Calculations on a (11-20)-oriented slab of KScSe2 (about 14 Å thick (on the ordered crystal's own axes)) with DFT (PBEsol) yield a CBM depth below vacuum of 3.03 eV.
Calculations on a neutral vacant tin site (Va_Sn) (next to 1 Ag, 2 Au and 3 Ni) in Ni2AuAgSn4 [C2/m] (32-atom cell) with r2SCAN meta-GGA yield a mean density of states in a window of roughly ±0.4 eV centred on EF of 0.488 states/eV per atom.
With DFT (PBEsol), we obtain for ScZrIrAg [F-43m] a formation enthalpy of -0.54 eV/atom.
With vdW-DF, we obtain for the (110) surface of Sr2Sn2Bi [Cmmm] (13.1 Å film) a vacuum work function of 2.67 eV.
With HSE06 hybrid DFT, we obtain for AlGa3S6 [Cm] (remark: doubtful: it includes the strain energy of another functional's geometry) an enthalpy of mixing ΔH_mix from the I41md end members Ga2S3 and Al2S3 of 1.184 meV/atom.
With SG4, we obtain for the AgCuNiSn (100) surface [Ama2] (8.7 Å film) (remark: doubtful: it includes the strain energy of another functional's geometry) a surface energy σ of 1.18 J/m².
Calculations on a neutral O vacancy (site 3 of 4) in La5Sn2O12 [C2/m] (38-atom cell, from the pure elements) with SevenNet-l3i5 (machine-learned potential) yield a defect formation enthalpy ΔHf of 0.64 eV.
With r2SCAN meta-GGA, we obtain for a substitutional zirconium impurity at the lutetium site (Zr_Lu) in LuCuO2 [R-3m] (1 in 7) a total spin magnetic moment of the cell of 1 μB and a largest single-site spin moment (m_max) of 0.330 μB.
Calculations on neutral tungsten on the sulfur site (W_S) in WSeS [P-6m2] (24-atom cell) with r2SCAN+rVV10 yield a theoretical HOMO-LUMO gap of 0.049 eV.
Calculations on a neutral vacant tellurium site (Va_Te) (site 4 of 5) in Cd2Zn3Te5 [Cm] (30-atom cell, from the pure elements) with DFT (PBEsol) yield a defect formation enthalpy ΔHf of 2.83 eV.
Calculations on the (10-10) surface of MoCo2 [P63/mmc] (4.0 Å film) with DFT (PBEsol) yield a ⟨dNN⟩ of 2.308 Å, a geometric slab thickness excluding atomic radii of 2.728 Å and a shortest interatomic distance of 2.261 Å.
With DFT (PBEsol), we obtain for a neutral vacant yttrium site (Va_Y) in YZnIn6 [P4/mmm] (32-atom cell, from the pure elements) a defect formation enthalpy ΔHf of 2.16 eV.